Compound & Symmetry & System & Functional & Result \\
\hline
Cs$_{12}$Hg$_{11}$GeSb$_{12}$Se$_{36}$ & Cm & - & HSE06 hybrid DFT & calculated SOC-corrected band gap 1.69 eV; mass per unit volume 5.46 g cm⁻³; ΔE vs. competing phases 46 meV/atom \\
LaBi17Sc6O36 & P1 & - & r2SCANh & calculated SOC-corrected band gap 3.30 eV; mass per unit volume 7.82 g cm⁻³; ΔE vs. competing phases 71 meV/atom \\
Ba3Co(CN)3 & P63/m & temperature: 300, carriers: electrons, doping: 19 & r2SCAN's bands with HSE06's correction to the gap (with spin-orbit coupling) & calculated SOC-corrected band gap 1.18 eV \\
ordered In$_{0.0625}$Ga$_{1.9375}$O$_3$ & P1 & - & r2SCANh & calculated SOC-corrected band gap 4.10 eV; mass per unit volume 6.74 g cm⁻³; ΔE vs. competing phases 85 meV/atom \\